First-principles data

When perovskite NiKF3 (Pm-3m, no. 221) is calculated with r²SCAN+U, the elastic constant C33 is 165 GPa, the elastic constant C44 is 38.9 GPa and the elastic constant C66 is 38.9 GPa.

When CoTa2O6 (P42/mnm) is calculated with DFT-PBE, the spin moment of Co is 2.49 μB.

When alpha-Fe2O3 (R-3c) is calculated with r²SCAN+rVV10, the formation energy is -1.73 eV per atom. Measurements on it find a formation enthalpy of -823 kJ/mol (298 K).

We ran r²SCAN+D3 on tetragonal Ag2Sc (I4/mmm, no. 139) and found that its volume is 18.1 Å³ per atom.